Calculated properties

cubic W (Im-3m, cubic), vacancy-mediated jump of one Ir solute atom into an adjacent vacant W site, d = 2.74 Å, Δ(x, y, z) = (0.5, 0.5, 0.5) in fractional coordinates
functional: DFT (r2SCAN)
remark: not checked against measurements
migration energy Em: 1.32 eV

Ag (Fm-3m), jump of one solute Si atom into a neighboring Ag vacancy, 2.9 Å jump with fractional vector 0, 0.5, 0.5
functional: DFT (r2SCAN)
remark: not checked against measurements
migration energy Em: 0.37 eV